Formula	Symmetry	Case	Functional	Remark	Result
hexagonal Mn1 P2 Ti6	P$\bar{6}$2m	-	r2SCAN	-	cell volume per atom 14.7 Å3/atom
orthorhombic Pd2 Se3 (010)	Pbcn	9.8 Å film	PBEsol	-	density of states within about 0.2 eV of the Fermi energy 0.613 states/eV per atom
hexagonal Ag1 Al2 Pt1 Ti2 (11$\bar{2}$0)	P$\bar{6}$m2	6.6 Å film	r2SCAN	-	specific surface energy 1.78 J m-2
trigonal Ba3 O9 Sc1 Zr2	P$\bar{3}$m1	substitutional Ca on the Ba site (Ca$_{Ba}$) (site 2 of 2), 1 in 6	rev-vdW-DF2	doubtful: it includes the strain energy of another functional's geometry	energy of substitution 0.84 eV
monoclinic As1 Ca1 Cd1 N1 Zn1	P2$_{1}$/m	-	r2SCAN	-	cell parameter a 6.626 angstrom; b-axis lattice constant 3.813 angstrom; β (conventional cell) 105.6 degrees; average distance between Ca and its 2 nearest neighbours 2.428 angstrom; average distance between Cd and its 2 nearest neighbours 2.421 angstrom
monoclinic Ni1 Si6 W9	C2	neutral antisite Si on the W sublattice (Si$_{W}$) (15-fold site), 32-atom cell	HSE06	-	density of states within about 0.4 eV of the Fermi energy 0.348 states/eV per atom
CuAsO4	I-4	neutral H interstitial, 24-atom cell	PBEsol	-	total spin magnetic moment of the cell 1 Bohr magnetons; maximum local spin moment 0.492 Bohr magnetons
orthorhombic Cd1 S2 Se1 Zn2	Cmc2$_{1}$	-	r2SCAN	-	cell volume per atom 22.3 Å3/atom
orthorhombic La3 Mn2 N5 (010)	Immm	7.5 Å film	PBEsol	not the ground state; doubtful	maximum local spin moment 2.477 Bohr magnetons
hexagonal Ge1 Sc2 Te1	P6$_{3}$/mmc	substitutional Sb on the Ge site (Sb$_{Ge}$), 1 in 8	LDA	-	density of states within about 0.4 eV of the Fermi energy 0.331 states/eV per atom
orthorhombic Co2 Ni4 Pt1 (010)	Imm2	8.7 Å film	r2SCAN	doubtful: it includes the strain energy of another functional's geometry	specific surface energy 2.38 J m-2
Hf2MnRh	P4/mmm	(110) surface, 6.7 Å film	PET-OMat-S (machine-learned potential)	-	specific surface energy 2.05 J m-2